Simulation summary

optPBE-vdW gives a Hf substitutional on Ti (Hf(Ti)) (13-fold site) in Ti4MnCu (P4/mmm, tetragonal) (site fraction 1/16) a density of states within about 0.4 eV of the Fermi level of 1.323 states/eV per atom.
DFT-PBEsol gives a neutral vacancy on the Al sublattice (V(Al)) (site 3 of 3) in Ba2MgGa3Al4 (P-4m2, tetragonal) (simulation box of 30 atoms) a density of states within about 0.4 eV of the Fermi level of 0.366 states/eV per atom.